Simulation summary

Crystal & Space group & System & Theory & Remark & Result \\
\hline
the gas-phase dissociative electron attachment e⁻ + SiHFCl → SiFCl⁻ + H & - & - & r²SCAN-D4//ωB97X-D3(BJ) & not checked against measurements & thermochemical onset at 0 K 1.17 eV \\
bare (110) face of tungsten & - & HfCl4 adsorbed on a full inhibitor layer of butyltrihydroxysilane (bound by Si(nBu)(OH)3 → SiC4H11O3* + ½ H2; 5.4 per nm²), less one molecule per cell,, 1.48 nm² cell & r²SCAN+rVV10 & the reference layer relaxed to a lower form & closest Cl···H contact, Cl of the molecule to H of an inhibitor 2.94 Å; height of the precursor Hf atom above the topmost heavy atom of the undisturbed layer 1.4 Å; adsorbate net charge from Bader analysis -0.05 e \\
O$_2$_i molecule in a-In-Ga-Zn-O at an In:Ga:Zn atomic ratio of 2:1:2 & - & at a site beside a void where it rests at charge 0 as a triplet O2 molecule, with O bonded to Zn at 2.45 Å, and O bonded to no metal & HISS & a learned potential made the glass; not checked against measurements, and a related check on crystals missed; one site in one model & E$_{CBM}$ - E(−/2−) 0.65 eV \\
α-quartz SiO$_2$(0001) slab terminated with 9.7 fluorine atoms per nm² & - & etch step (*O)2SiF2 + HF(g) → (*O)SiF3 + *OH (HF breaking the Si-O back bond), 1.44 nm² cell & transition-state theory on HSE06-D3(BJ)//r²SCAN+rVV10 with a ωB97M-V cluster correction & r2SCAN+rVV10 missed its lab check on barriers & log₁₀ of the barrier-crossing rate (s⁻¹ per free site) from the gas phase at 25 °C and 1 Torr -14.1; log₁₀ of the barrier-crossing rate (s⁻¹ per free site) from the gas phase at 250 °C and 1 Torr -7.0; log₁₀ of the barrier-crossing rate (s⁻¹ per free site) from the gas phase at 600 °C and 1 Torr -3.1; base-10 logarithm of the first-order rate constant in s⁻¹ for reaction of the adsorbed reactant at 25 °C -8.4; base-10 logarithm of the first-order rate constant in s⁻¹ for reaction of the adsorbed reactant at 250 °C 0.2 \\
adsorbate-free Co (0001) facet & - & surface Co atom (bonded to 9 Co, and to N of the adsorbate; 0.2 Å above the adsorbate-free surface's top heavy atom) beside the adsorbed product of the step aniline → NHPh* + H* (aniline dissociates at a bond to H), coverage 1.19 per nm² & r²SCAN+rVV10 & the product may have lower forms & smallest bond length d(Co–Co) 2.43 Å; longest Co-Co bond distance 2.52 Å; length of the Co-N bond to the adsorbed species 2.01 Å \\
N vacancy near the interface of Si$_3$N$_4$ on the polar faces of GaN & - & 3.9 Å into the GaN from interface 1, the Ga face, (0001), of GaN against Si3N4, total charge +1, reaction: the N vacancy + H2 → 2 H on its cations & HISS + transition-state theory with a kT/h prefactor & one path at one site in one model; not checked against measurements & log10(k$_{rev}$/s⁻¹) with zero-point energy correction at 125 °C -17.6; log10(k$_{rev}$/s⁻¹) with zero-point energy correction at 400 °C -4.9 \\
single Al atom on a pristine 2D GaSe sheet, one monolayer thick and freestanding & - & where it lands & r²SCAN+rVV10 & - & q$_{Bader}$(Al) 0.64 e; Hirshfeld magnetic moment of Al 0.27 Bohr magnetons; total spin moment M$_{tot}$ 1 Bohr magnetons; minimum Al–Se distance 2.81 Å \\
wurtzite AlN & P63mc & Si on N's site, net spin 0 μB at charge +5 and 1 μB at charge +4, in a metastable form at charge +4 & DFT-HSE06 & the same atoms are lower as another defect; it has rearranged away from the named sites; one charge is never the lowest (negative U); an unsure charge correction; the carrier changes its orbital on the way; one vibration describes it poorly; such barriers missed their lab check, and real ones can be far lower & height of the crossing point above the initial-state minimum in the configuration coordinate diagram, hole capture at q = +4 0.01 eV; Marcus barrier for hole capture in charge state +4 0.01 eV \\
H adatom on free-standing monolayer MoSi$_2$N$_4$ & - & - & rev-vdW-DF2 & depends on the cell's size; not checked against measurements & binding energy of the free neutral atom to the sheet (positive if bound) 0.82 eV \\
H-covered Si(001)-2×1 with rebonded SB steps & - & reaction Si2H6(g) + H* → Si2H5* + H2(g) (exchange with a surface group; the molecule's Si atom gives one of its own H atoms to the leaving group, and takes the surface's) at a surface Si atom that is rebonded to a step, 4.73 nm² cell & RPBE//r²SCAN+rVV10 & not checked against measurements & surface reaction barrier from the adsorbed reactant, E$_{act}$ 1.88 eV; ΔE‡ measured from the infinitely separated reactants 2.23 eV; backward barrier from the adsorbed products 2.01 eV; overall barrier height, largest energy difference between any state and a later, higher one, counting desorption 2.23 eV \\
V_O with added H near the a-Al$_2$O$_3$/a-InGaZn$_4$O$_7$ interface & - & 0.2 Å into the amorphous InGaZn4O7 from interface 2 & DFT-HSE06 & one site in one model; the passivant doesn't stay bonded at the defect & total spin magnetisation in charge state +3 0.00 Bohr magnetons; closest-neighbor bond length of the H atom, to O, charge state +3 0.964 Å; IAO charge on the hydrogen atom (q = +3) 0.40 e \\
amorphous Ga2O3 & - & O atom (bonded to 3 Ga at 1.83 to 1.95 Å) (the lower in coupling of 2 such), defect-free, quenched sample 1 & r²SCAN with semicore states & such values missed their lab check; a learned potential made the glass & C_Q(¹⁷O) -4.74 MHz \\
NbF$_5$ + SiH$_4$ → Nb(SiH$_3$)F$_4$ + HF (silylation, gas phase) & - & - & transition-state theory with Eckart tunneling on PBE0-D3(BJ)//ωB97X-D3(BJ) & not checked against measurements & log₁₀[k$_∞$(100 °C)/(cm³ molec⁻¹ s⁻¹)] -35.3; log₁₀[k$_∞$(200 °C)/(cm³ molec⁻¹ s⁻¹)] -30.5; log₁₀[k$_∞$(300 °C)/(cm³ molec⁻¹ s⁻¹)] -27.3; log₁₀[k$_∞$(400 °C)/(cm³ molec⁻¹ s⁻¹)] -25.1 \\
the reaction SiCl2SiCl3* → SiCl3* + SiCl2* on Co/Si-terminated CoSi2(110) & - & - & optB88-vdW//rev-vdW-DF2 & the same calculation in rev-vdW-DF2 missed its lab check & activation barrier relative to the adsorbed reactant 0.69 eV \\
[Co(H$_2$O)$_6$]²⁺ + SO$_3$²⁻ = [Co(SO$_3$)(H$_2$O)$_5$] + H$_2$O (aqueous) & - & ligand, in any protonation state: sulfite & PBE0-D3(BJ)/SMD//B3LYP-D4 with no outer waters & the same calculation in ωB97M-V/SMD missed its lab check; the method's mean absolute error on like measurements is 8.8 log units & common logarithm of the equilibrium binding constant at 25 °C 16.1 \\
product complex of the gas-phase reaction Hf(CH3)2Cp2 + SiH(NH2)3 → HfH(CH3)Cp2 + Si(CH3)(NH2)3 & - & singlet; second reactant: a molecular model of a hydride on nitride; surface modeled: silicon nitride & PW6B95-D3(BJ)//ωB97X-D3(BJ) & not checked against measurements & H$_{rel}$ (298 K, separated reactants as zero) -62.2 kJ mol⁻¹ \\
reaction Al(N(CH3)2)* + H* → Al* + HN(CH3)2* on Al-terminated θ-CuAl2(001) & - & - & harmonic transition-state theory on optB88-vdW//rev-vdW-DF2 & the same calculation in rev-vdW-DF2 missed its lab check on barriers; the saddle is only one stage's, and another may be higher; DFT didn't follow the whole path & log10 of the forward rate constant in s⁻¹ at 200 °C, per site at unit coverages -0.4; log10 of the forward rate constant in s⁻¹ at 300 °C, per site at unit coverages 2.1; log10 of the forward rate constant in s⁻¹ at 400 °C, per site at unit coverages 3.9; log₁₀(k_−1/s⁻¹), reverse step, per site with θ = 1 for each reacting adsorbate, T = 300 °C 3.0 \\
In-Zn-O in the amorphous phase (In:Zn at. ratio 1:3) & - & Zn atom (neighbours O at 1.97, 2.05, 2.14, 2.17 and 2.17 Å; nearest metal Zn at 2.78 Å), defect-free, quenched sample 1 & HSE06 ΔSCF on r²SCAN geometries & not checked against measurements; a learned potential made the glass & Zn 2p BE shift vs. mean Zn BE of the defect-free film -0.15 eV \\
hexagonal Ru (ruthenium) & P6$_3$/mmc & exchange of a solute Ga atom with a neighboring Ru vacancy, 2.64 Å jump with fractional vector 0.33, 0.67, 0.5 & RPBE + a wind-force scattering model & the same calculation in r2SCAN missed its lab check; its sign is often wrong in transition metals & electromigration wind-force coefficient K, Z*$_{wind}$ × ρ, with j parallel to the jump vector (negative = force in the direction of electron flow) 70 μΩ cm \\
cubic diamond (carbon) & - & Be at a substitutional site (Be$_{\mathrm{C}}$), charge -2 & DFT-HSE06 & from a small supercell, whose images affect the defect strongly & Be–C distance to the 4 nearest C neighbors 1.63 Å; Be–C bond-stretching stiffness for each of the 4 C atoms closest to Be 16.1 eV/Å² \\
gas-phase reaction Hf(N(CH3)2)4 + cyclo[CH2SiH2CH2SiH2] → Hf(CH2SiH2CH2SiH2N(CH3)2)(N(CH3)2)3 & - & second reactant: a molecular model of a carbosilane ring of two Si; surface modeled: a low-k organosilicate & PW6B95-D3(BJ)//ωB97X-D3(BJ) & not checked against measurements; the new group bends back onto the metal, which a surface may not allow & ΔH$_{rxn}$ at 298 K -80.3 kJ mol⁻¹ \\
aqueous cleavage of the Si-O bond of Si(SiH3)3-OH (a cluster model of silicon) by HF with H3O⁺ & - & 3 further explicit waters, etchant at 1 mol/L, its parts already together, direct path with no adduct & ωB97M-V/C-PCM//B3LYP-D4 & this method missed its lab check; the change with temperature is unreliable & log10 of the pseudo-first-order Eyring rate constant per bond in s⁻¹ at 80 °C and 1 mol/L preassociated etchant 4.2 \\
rutile germanium dioxide & - & Ge vacancy next to F replacing O (V$_{\mathrm{Ge}}$–F$_{\mathrm{O}}$), charge -3, atom: Ge with 5 O at 1.74 to 1.95 Å and 1 F at 1.90 Å, 1.9 Å from the defect & r²SCAN ΔSCF & such values missed their lab check & Ge 2p XPS chemical shift relative to the defect-free host -0.87 eV; initial-state contribution to the Ge 2p core-level shift relative to the perfect crystal -0.93 eV; final-state term of the Ge 2p CLS (referenced to the defect-free bulk) 0.06 eV \\
unsaturated Si bond (backing atoms Ge, Ge, O) in the vicinity of the boundary between HfO$_2$/SiO$_2$ and Si$_{0.75}$Ge$_{0.25}$(001) constrained to the Si in-plane lattice parameter & - & 0.4 Å into the Si0.75Ge0.25 from interface 4, the lower (001) face of Si0.75Ge0.25 against SiO2, total charge 0, reaction: among the atoms of Si-H + HCl, a step that breaks Si-H, O-H and Hf-Cl and forms Si-Cl and H-H & HISS & one path at one site in one model; the products have a lower arrangement; not checked against measurements & FS energy vs. lone neutral passivated center and HCl(g) -0.31 eV \\